Simulation summary

Q: What does DFT-r2SCAN give for AsCaCo2P in I4mm, No. 107?
A: The states at the Fermi level is 0.43 per eV per atom.